Calculations on SrRu2O6 [P-31m] with vdW-DF-cx yield a volume of 13.6 Å³ per atom.